AsPd3Se (100) (C2/m), 15.3 Å film
functional: HSE06
remark: doubtful: it includes the strain energy of another functional's geometry
surface energy γ: 0.41 J m⁻²

GaAl4N5 (I-4), (100) surface, 13.9 Å film
functional: HSE06
surface energy γ: 4.31 J m⁻²

InLaOSe2 (110) (Aem2), 5.3 Å film
functional: HSE06
surface energy γ: 0.46 J m⁻²

Mn2NPY (100) (Cmcm), 3.6 Å film
functional: PBEsol+SOC
remark: doubtful: it includes the strain energy of another functional's geometry
surface energy γ: 2.27 J m⁻²

LaYSeS (R3m), (11-20) surface, 4.0 Å film
functional: mBEEF
remark: doubtful: it includes the strain energy of another functional's geometry
surface energy γ: 0.88 J m⁻²

BaCaZn (110) (P4/nmm), 5.4 Å film
functional: PET-OMat-S (machine-learned potential)
surface energy γ: 0.35 J m⁻²

OSr2Te (110) (Cmcm), 4.1 Å film
functional: r2SCAN+D3(BJ)-ATM
surface energy γ: 0.64 J m⁻²

GeLa2Ni3 (11-20) (P-6m2), 4.1 Å film
functional: PET-OMat-S (machine-learned potential)
surface energy γ: 1.17 J m⁻²

Rh2WO6 (P42/mnm), (001) surface, 9.0 Å film
functional: GGA-PBEsol
surface energy γ: 1.56 J m⁻²

AuCuSi2Sr (100) (I-4m2), 4.2 Å film
functional: r²SCAN
surface energy γ: 1.00 J m⁻²

AsIn2N (110) (Pmc2_1), 10.1 Å film
functional: BEEF-vdW
remark: doubtful: it includes the strain energy of another functional's geometry
surface energy γ: 0.49 J m⁻²

C2NY6 (010) (C2/m), 3.5 Å film
functional: GGA-PBEsol
surface energy γ: 1.21 J m⁻²

Ba3Cl2Si (100) (Immm), 7.0 Å film
functional: r2SCAN+SOC
remark: doubtful: it includes the strain energy of another functional's geometry
surface energy γ: 0.56 J m⁻²

Ag3AuPt2 (0001) (P-3m1), 21.2 Å film
functional: GGA-PBEsol
surface energy γ: 1.15 J m⁻²

Cd5S4Se (R-3m), (11-20) surface, 5.8 Å film
functional: vdW-DF
remark: doubtful: it includes the strain energy of another functional's geometry
surface energy γ: 0.71 J m⁻²

Ba3Ga4Si2 (C2/m), (110) surface, 4.0 Å film
functional: PET-OMat-S (machine-learned potential)
surface energy γ: 0.62 J m⁻²

C2GeInTi4 (11-20) (P-6m2), 7.7 Å film
functional: SevenNet-0 (machine-learned potential)
surface energy γ: 1.87 J m⁻²

CaS2Sn (001) (P4/nmm), 11.4 Å film
functional: GGA-PBEsol
surface energy γ: 0.18 J m⁻²

Cs2STe2Zn2 (110) (C2/m), 8.2 Å film
functional: PBEsol+D3(BJ)
remark: doubtful: it includes the strain energy of another functional's geometry
surface energy γ: 0.39 J m⁻²

CCrGaTa (11-20) (P-3m1), 7.5 Å film
functional: PET-OMat-S (machine-learned potential)
surface energy γ: 2.32 J m⁻²

Al2Hf3 (100) (P4_2/mnm), 7.5 Å film
functional: r²SCAN
surface energy γ: 2.15 J m⁻²

Fe3SiW2 (10-10) (P6_3/mmc), 12.2 Å film
functional: HSE06
remark: doubtful: it includes the strain energy of another functional's geometry
surface energy γ: 3.16 J m⁻²

FePtPdNi (I-4m2), (100) surface, 7.6 Å film
functional: EAM (force field)
surface energy γ: 2.11 J m⁻²

Ag4AuPd (010) (C2/m), 6.1 Å film
functional: GGA-PBEsol
surface energy γ: 1.29 J m⁻²